Q: What does r²SCAN + spin-orbit coupling give for electrons in the conduction band of Bi2Sr5Te2S6 (P-3m1, no. 164) (remark: The undoped crystal's own electrons and holes change the coefficient by 10 μV/K or more up to 10¹⁸ per cm³ at 600 K and up to 10¹⁸ at 900 K, and the second set's often at heavier doping and lower temperature too. Those values hang on the gap, and on giving electrons and holes the same relaxation time. r2SCAN usually makes a gap too narrow. HSE06 gives these bands a gap of 0.61 eV)?
A: The 900 K Seebeck coefficient when doped to 1e+18 carriers per cubic centimeter is -253 μV/K, the 900 K Seebeck coefficient when doped to 1e+19 carriers per cubic centimeter is -226 μV/K and the 900 K Seebeck coefficient when doped to 1e+20 carriers per cubic centimeter is -100 μV/K.